Calculated properties

Q: What does HSE06@PBE give for MgO2Pb(100) surface in P4/nmm (8.0 Å slab)?
A: The calculated Eg (direct) is 2.812 eV.

Task: estimate the HSE06@PBE result for GaIn2P3 in Imm2.
Answer: calculated Eg (direct) 1.546 eV